Computed values

## monoclinic HfO2 [P21/c], Si on Hf's site next to interstitial N, in its lowest form at each charge
r²SCAN results
remark: not checked against measurements
E(+/−) - E_VBM: 1.82 eV
pressure coefficient of the energy separation from the VBM up to the (+1/-1) level: 15 meV/GPa
pressure derivative of the (+1/-1) level depth below the conduction-band minimum: -10 meV/GPa

## a-InGaZnO4 (low density, 5.53 g/cc), Zn atom (bonded to 4 O at 1.91 to 2.06 Å), defect-free, melt-quenched sample 4
r²SCAN results
remark: such values missed their lab check; a learned potential made the glass
zinc-67 quadrupolar coupling C_Q: -9.3 MHz
asymmetry η_Q of the quadrupole coupling tensor: 0.45

## Mo [Im-3m], free-standing 0.73 nm thick (111) film, 8 atomic layers, with 5.8 H atoms/nm² adsorbed in an ordered layer on the top face, 300 K, current along [1-21]
PBEsol on rescaled r2SCAN geometries results
remark: not checked against measurements
ballistic conductance per unit width for a Fermi level shift of -0.2 eV: 5.96 G₀/nm
ballistic conductance per unit width for a Fermi level shift of -0.1 eV: 5.58 G₀/nm
ballistic conductance per unit width for a Fermi level shift of +0.1 eV: 5.23 G₀/nm
ballistic conductance per unit width for a Fermi level shift of +0.2 eV: 4.63 G₀/nm

## dissociative electron attachment to gas-phase GaOI yielding O⁻ and GaI
B2GP-PLYP-D3(BJ)//ωB97X-D3(BJ) results
remark: not checked against measurements
thermochemical threshold at 0 K: 1.94 eV

## Cu [Fm-3m, No. 225], H(i) defect
r²SCAN results
remark: not checked against measurements
formation energy relative to the most stable H site: 0.00 eV

## splitting of Ru(CO)2* into Ru(CO)* and CO* on the (0001) face of ruthenium with preadsorbed nitrogen at 3.9 × 10¹⁴ cm⁻², in-plane cell area 1.02 nm²
RPBE//rev-vdW-DF2 results
remark: this method puts whole depositions too far uphill; the search may have missed a lower arrangement of the layer
energy change of the surface reaction, each species adsorbed on its own: 0.27 eV

## Si(OEt)4 adsorbed on α-cristobalite SiO2(101) with 4.9 Si-CH3 per nm², associative (non-dissociative) adsorption at 0.61 nm⁻²
r2SCAN+rVV10 results
remark: not checked against measurements
E_slab+ads − E_slab − E_ads,free: -0.60 eV

## free pair of neutral cobalt and molybdenum atoms, lowest state identified, spin-unrestricted SCF
scalar-relativistic CCSD(T) results
remark: unlike r2SCAN's
N↑ − N↓ at 0.6 Å separation: 3

## amorphous Al2O3 with 7.2 OH per nm², reaction O-[C2H5]* + MoCl5 → O-MoCl4* + [C2H5]Cl at a full inhibitor layer of iodoethane (bound by EtI + H* → C2H5* + HI; 4.5 per nm²), less one molecule per cell,, 1.11 nm² cell
r2SCAN+rVV10 results
remark: one patch of a glass that a learned potential made; the slab has a lower form
r‡(C–Cl) for the reacting atoms: 3.01 angstrom
r‡(Mo–O) for the reacting atoms: 1.83 angstrom
r‡(C–O) for the reacting atoms: 2.52 angstrom
r‡(Mo–Cl) for the reacting atoms: 2.35 angstrom

## Σ19 (532)[-111] symmetric tilt grain boundary in diamond-cubic Si
r²SCAN results
maximum interstitial hole radius (hole center to nearest nucleus): 2.77 angstrom

## molecular H2 trapped interstitially in an amorphous In/Ga/Zn oxide, In:Ga:Zn = 3:2:1, average over sites adjacent to voids
r2SCAN + transition-state theory results
remark: a learned potential made the glass; not checked against measurements
decimal logarithm of the per-second rate of the lowest-barrier step from H2 to a metal-bonded H plus a hydroxyl group at 100 °C, charge 0: 5.4
decimal logarithm of the per-second rate of the lowest-barrier step from H2 to a metal-bonded H plus a hydroxyl group at 250 °C, charge 0: 7.3
decimal logarithm of the per-second rate of the lowest-barrier step from H2 to a metal-bonded H plus a hydroxyl group at 400 °C, charge 0: 8.4

## H-terminated Si0.5Ge0.5(001)-(2×1) at the in-plane lattice parameter of Si (−2.0% strain), reaction SiCl2(g) + H* → SiHCl2* (insertion in a surface bond) at a surface Si atom, A = 2.36 nm² per surface cell
rev-vdW-DF2//r2SCAN+rVV10 results
remark: not checked against measurements; one random arrangement of the alloy
E_a (relative to the adsorbed state): 0.67 eV
apparent barrier referenced to separated reactants: 0.11 eV
barrier for the reverse reaction: 1.84 eV
energetic span δE, max(E_j − E_i) with state j after state i: 0.67 eV